trigonal CuAg (P-3m1) by PBEsol → volume 14.2 A^3/atom
cubic NbSi (P213) by PBEsol → volume 15.7 A^3/atom